MgZn3Se4 (space group P-43m), F on Se's site, an ordered alloy
functional: DFT (r2SCAN)
distance from the F atom to its nearest neighbour, Mg (charge +1): 1.88 Å
displacement of the F atom from the lattice site (charge +1): 0.73 Å

CoSi (space group P2₁3), freestanding 1.77 nm (111) film, 28 atomic layers, unlike faces with the top one Co-terminated and cut 0.71 Å above the next Si layer
functional: DFT (r2SCAN)
remark: magnetic here, unlike the bulk, perhaps spuriously
relaxed interlayer spacing (layers 1 and 2 from the top): 0.479 Å
relaxed interlayer spacing (layers 2 and 3 from the top): 0.732 Å
relaxed interlayer spacing (layers 3 and 4 from the top): 0.937 Å

rhodium (111) surface, bare before adsorption, with 4.0 × 10¹⁴ S atoms/cm² adsorbed, reaction S(g) → S(surface), 0.75 nm² cell
functional: rev-vdW-DF2//r²SCAN+rVV10
remark: r2SCAN+rVV10 missed its lab check; r2SCAN+rVV10's magnetism here may be an artefact
mean reaction energy (from zero up to this coverage): -5.55 eV

monoclinic As2Se3 (space group P21/c), Pt on As's site, on the 4e site with 3 Se neighbours at a mean 2.42 Å
functional: DD-RSH-CAM
remark: spin-orbit coupling matters here, and is left out; less sure for a partly filled d or f shell; a charge may not be stable
transition level above valence band (-1/-2): 1.70 eV
transition level below conduction band (-1/-2): 0.46 eV
transition level above valence band (-2/-3): 1.76 eV
transition level below conduction band (-2/-3): 0.40 eV

I transfer to the surface (NbI₅* → NbI₄* + I*) on the Si-terminated NbSi₂(101̄2) slab with a preadsorbed Cl layer of 7.8 atoms nm⁻², 1.53 nm² cell
functional: optB88-vdW//rev-vdW-DF2
remark: the same calculation in rev-vdW-DF2 missed its lab check on clean surfaces' barriers; the layer has a lower arrangement that the search missed; the surface itself rearranges; counts from the reactant's rearranged layer; the top may be too high, as its layer is in a higher form than the reactant's; any barrier to entering the layer is left out; no saddle, as the path falls straight to the products
energy of the proposed path's top relative to the gas-phase reactant: -0.75 eV

OsOF₅(s), molecular crystal, space group Pna21, 4 formula units per primitive cell
functional: rev-vdW-DF2
remark: this method missed its lab check on differences between like compounds
change in zero-point energy on sublimation: -2.3 kJ/mol

amorphous In-Ga-Zn oxide (In:Ga:Zn = 1:1:4), Ga atom (bonded to 4 O at 1.83 to 1.88 Å) (the higher in coupling of 2 such), defect-free, quenched sample 5
functional: DFT (r2SCAN)
remark: such values missed their lab check; a learned potential made the glass
quadrupole coupling C_Q of ⁷¹Ga: 15.2 MHz
field-gradient asymmetry η: 0.28

ZnO, Sᵢ migration, path: the lowest for long-range travel, charge 0
functional: DFT-PBEsol
remark: a rival form or path lies close; not checked against measurements
migration volume (positive if pressure raises the barrier): 0.6 Å³
slope of the migration barrier with tensile biaxial strain in the (001) plane: -32 meV/%
slope of the migration barrier with tensile strain under uniaxial stress along [100] (minimum over orientations): -29 meV/%
slope of the migration barrier with tensile strain under uniaxial stress along [100] (maximum over orientations): 33 meV/%

reaction Ni(dmap)2* → Ni(dmap)* + dmap* on Ni/Si-terminated NiSi(111), dmap: 1-dimethylamino-2-propoxide
functional: harmonic transition-state theory on r²SCAN+rVV10//rev-vdW-DF2
remark: the same calculation in rev-vdW-DF2 missed its lab check on barriers
log10 of the forward rate constant in s⁻¹ (200 °C): 8.4
log10 of the forward rate constant in s⁻¹ (300 °C): 9.1
log10 of the backward rate constant in s⁻¹ (300 °C, per site at unit coverages): -0.1

CH₂NCH* on Al/Cu-terminated η2-CuAl(001), Miller indices in the b < c < a setting
functional: rev-vdW-DF2
remark: this method missed its lab check
formation energy (against CH4(g), NH3(g) and H2(g)): 2.19 eV

Mo–O bond cleavage in MoO₂(OH)-OMoO₂OH (a cluster model of MoO₃) by HF₂⁻ in aqueous solution, 6 further explicit waters, etchant at 1 mol/L, a path on which the metal first binds the new group
functional: PBE0-D3(BJ)/SMD//B3LYP-D4
remark: this method missed its lab check; the metal has fewer neighbors than in many solids, so may react far more easily than its film; the metal may hold too few waters; ωB97M-V's barriers on metals are below measured ones; forms with a further bridge, which can be much lower, were left out
Gibbs energy barrier at 25 °C (largest rise from the reactants or any minimum reached first): 30.6 kJ/mol
log10 of the Eyring rate per bond in s⁻¹ (25 °C, 1 mol/L of etchant): 7.4

amorphous oxide of In and Zn in the atomic ratio 1:1, O atom (bonded to 3 In and 1 Zn; 3.03 Å from the defect) at an O vacancy with one H 4.6 Å away (charge -1; as H on metal; the missing O was bonded to 3 In and 1 Zn; the metals nearest to the vacant site are In at 1.7 Å, In at 2.3 Å, In at 2.5 Å, In at 2.5 Å and Zn at 3.5 Å)
functional: HSE06 on r²SCAN geometries
remark: such values missed their lab check; a learned potential made the glass; it may ionize in a larger cell; metals trap two of the electrons, and in HSE06 such forms are almost never as stable as charge +1
quadrupole coupling C_Q of ¹⁷O: 4.33 MHz

F migration at W(110) (toward the bulk), the most weakly bound atom of an adsorbed layer of 10.5 F atoms/nm² (6 per cell), with the others left on the surface, from its most stable site on the surface to that up to 2.15 Å deep
functional: RPBE on rescaled rev-vdW-DF2 geometries
remark: not checked against measurements; the saddle leads to a state with another adatom moved
overall barrier (without zero-point energy): 5.30 eV

vacancy on the Pd sublattice at the Si-terminated (011) surface of MnP-type PdSi, ideal cut, lowest-energy termination
functional: DFT-PBEsol
remark: not checked against measurements; its lowest form is Si vacancy plus Si on Pd's site; this ideal face wouldn't be stable in equilibrium
effective formation energy (against the bulk, stoichiometric crystal at 300 °C): 0.42 eV

Ge_1/α-Al₂O₃(0001) (adatom on the bare support)
functional: DFT-PBEsol
remark: not checked against measurements
adsorption energy from the free atom (negative if bound): -2.148 eV

regular O atom near the interface of SiO2 on the polar faces of 4H-SiC, 2.5 Å into the amorphous SiO2 from interface 2, the C face, (000-1), of 4H-SiC against SiO2, total charge +1, reaction: H in a bond of the channel → H on the interface's O
functional: HISS + transition-state theory with a kT/h prefactor
remark: one path at one site in one model; the bonds that change differ from those named; may include a change elsewhere in the stack; not checked against measurements
log10 of the zero-point-corrected forward rate per second (at 125 °C): -10.3
log10 of the zero-point-corrected forward rate per second (at 400 °C): -0.6
log10 of the zero-point-corrected reverse rate per second (at 125 °C): -11.2
log10 of the zero-point-corrected reverse rate per second (at 400 °C): -1.1